Simulation summary

| crystal | space group | system | functional | eQV_zz/h at the ¹⁷O nucleus [MHz] | site spin magnetisation (Voronoi-cell integration) [electrons] |
|---|---|---|---|---|---|
| alpha-quartz silicon dioxide | P3$_2$21, trigonal | pair made of a phosphorus-for-silicon substitution and an oxygen vacancy (P$_\text{Si}$–V$_\text{O}$), charge 0, spin 1/2, about C1 symmetry, nucleus: O with 1 P at 1.60 Å and 1 Si at 1.63 Å, 3.13 Å from the atom with the most spin | r2SCAN on HSE06 geometries | -7.17 | 0.014 |
| monoclinic hafnia | - | tantalum-for-hafnium substitution (Ta$_\text{Hf}$), charge -1, spin 1, about C1 symmetry, nucleus: O with 2 Hf at 2.00 to 2.07 Å and 1 Ta at 2.11 Å, 2.11 Å from the atom with the most spin | r2SCAN on HSE06 geometries | -1.48 | 0.082 |